1. HfZrO4 (Pc), Sc on Hf's site next to a vacancy of O, polar orthorhombic phase, Hf and Zr in alternate (001) planes, charge -1, on the O site with 2 Hf at 2.13 to 2.25 Å and 2 Zr at 2.13 to 2.26 Å: r2SCAN (remark: such values missed their lab check, which had only other elements; the frozen core may make Hf's shifts 10 to 20% too large) Hf 4f binding energy shift relative to defect-free bulk in the initial-state approximation (single atom 2.7 Å from the defect centre) -0.53 eV